Simulation summary

HSEsol run on Ir8In (space group I4/mmm), Cu substituting for Ir (next to 2 In and 10 Ir), 1 in 24 finished: density of states within about 0.4 eV of the Fermi energy = 0.733 states/eV per atom